Computed values

crystal; symmetry; system; functional; result
monoclinic Zr₂V₂B₃; C2/m, no. 12; (010) biaxial strain, ε = -1%; DFT (PBEsol); "N(E) within ~0.2 eV of EF 0.643 states/eV per atom; elastic strain energy 2.481 meV/atom; mean in-plane stress (negative in compression) -2.934 GPa"
cubic NiMgAs; F4̄3m, no. 216; -; mBEEF; "N(E) within ~0.2 eV of EF 0.501 states/eV per atom; mean magnitude of the group velocity on the Fermi surface 6.045 10⁵ m/s"